titanium chromium gallium carbide (Ti2Cr4Ga3C3) (C2/c)
functional: r²SCAN
states at the Fermi level per eV per atom of its element (Ti 3d): 0.55
states at the Fermi level per eV per atom of its element (Cr 3d): 0.70
states at the Fermi level per eV per atom of its element (Ga 4s): 0.024
states at the Fermi level per eV per atom of its element (Ga 4p): 0.17
states at the Fermi level per eV per atom of its element (C 2p): 0.069

Sr-Pd-Ag compound Sr4PdAg3 (Pmm2)
functional: r²SCAN
shear modulus: 16.2 GPa
Young's modulus: 41.7 GPa
Poisson ratio: 0.29
density: 5.31 g/cm³
hydrostatic bulk modulus: 32.7 GPa
universal anisotropy index: 0.24

calcium rhodium palladium arsenide (Ca3Rh2Pd2As4) (P-3m1)
functional: r²SCAN
reflectance (450 nm): 45 %
reflectance (550 nm): 49 %
reflectance (633 nm): 45 %
reflectance (650 nm): 45 %

La-Ag-Sn compound La3Ag2Sn (Cmmm), 119Sn Mössbauer spectrum
functional: r²SCAN
isomer shift against CaSnO3 or SnO2 (Sn): 1.96 mm/s
quadrupole splitting (Sn): -0.46 mm/s
field gradient Vzz (Sn): 5.00 ×10²¹ V/m²
field gradient's asymmetry (Sn): 0.84

C2GeTa4Zn (P-6m2)
functional: r²SCAN
remark: metallic, and in good metals electrons carry most of the heat
electronic thermal conductivity by Wiedemann Franz at 300 K: 12 W/(m K)
bulk over shear modulus: 2.09
longitudinal sound speed: 5.05 km/s
transverse sound speed: 2.73 km/s
mean sound speed: 3.05 km/s
Debye temperature: 375 K
minimum lattice thermal conductivity: 1.0 W/(m K)

magnesium iron phosphide (MgFeP) (P4/nmm)
functional: r²SCAN
log moment slope with log volume: 0.29
hydrostatic bulk modulus: 105 GPa

Ge2O7Pb2Rb2 (P-3m1)
functional: r²SCAN
bulk over shear modulus: 1.69
longitudinal sound speed: 3.60 km/s
transverse sound speed: 2.07 km/s
mean sound speed: 2.30 km/s
Debye temperature: 258 K
minimum lattice thermal conductivity: 0.61 W/(m K)

tantalum rhodium antimonide (Ta6RhSb) (Pm-3)
functional: r²SCAN
absorption of a small sphere in water (400 to 700 nm): 11 μm²/μm³
absorption of a small sphere in water (700 to 1350 nm): 3.0 μm²/μm³

CaPtCuGa2 (I-4m2)
functional: r²SCAN
reflectance (450 nm): 51 %
reflectance (550 nm): 68 %
reflectance (633 nm): 74 %
reflectance (650 nm): 75 %

Mg-Pd-Cd compound Mg6PdCd2 (P-62m)
functional: r²SCAN
interband ε2 (3 eV): 5.1
interband ε2 (5 eV): 1.7

scandium manganese cobalt phosphide (ScMnCoP2) (I-4m2)
functional: r²SCAN
unscreened plasma energy of free electrons: 3.82 eV
least unscreened plasma energy over polarisations: 3.35 eV
lowest plasmon: 20.46 eV
sunlight absorbed by an opaque piece: 49 %
daylight through a 10 nm film: 32 %
width of hyperbolic range: 0.00 eV

Y2SnSi (Amm2)
functional: r²SCAN
formation energy: -0.82 eV per atom

strontium copper chromium selenide (SrCuCrSe3) (Cmcm)
functional: r²SCAN
magnetic moment: 0.50 μB per atom

rubidium actinium fluoride (Rb2AcF6) (Immm)
functional: r²SCAN
plasma frequency: 0.39 eV
rms Fermi velocity: 0.36 ×10⁵ m/s
resistivity times mean free path: 127 ×10⁻¹⁶ Ω m²
lowest plasma frequency: 0.30 eV
highest plasma frequency: 0.47 eV
resistivity times mean free path along best axis: 88.9 ×10⁻¹⁶ Ω m²

radium bismuth americium oxide (Ra2BiAmO6) (C2/m)
functional: r²SCAN
magnetic moment: 0.00 μB per atom

tantalum carbide (Ta4C3) (C2/m)
functional: r²SCAN
remark: metallic, and in good metals electrons carry most of the heat
bulk over shear modulus: 1.84
longitudinal sound speed: 5.87 km/s
transverse sound speed: 3.30 km/s
mean sound speed: 3.67 km/s
Debye temperature: 473 K
minimum lattice thermal conductivity: 1.3 W/(m K)